Calculations on orthorhombic LiNa2I2Br [Cmc2_1] with hybrid DFT (HSE06) yield a calculated direct band gap of 5.05 eV, a calculated energy gap including spin-orbit interaction of 4.71 eV and a calculated lowest direct bandgap including spin-orbit interaction of 4.71 eV.